ZrSi2 (zirconium disilicide) (space group #63), hydrogen trapped by the zirconium vacancy, H coordinated by 1 Si and 1 Zr, vacancy formation energy included, H referenced to H2 gas and removed Zr to elemental Zr / DFT (r2SCAN) (remark: not checked against measurements; it has a very soft mode at the vacancy, so its vibrations are rough) / ZPE-corrected solution energy: 4.18 eV
an isolated pair of neutral Ga and Sb atoms, lowest electronic state found, classical scattering by the repulsive part of the potential, by centre-of-mass energy / scalar-relativistic LDA (remark: not checked against measurements) / momentum-transfer cross section at 100 eV: 4.41 Å² / momentum-transfer cross section at 300 eV: 2.87 Å² / momentum-transfer cross section at 1000 eV: 1.61 Å² / momentum-transfer cross section at 3000 eV: 0.846 Å²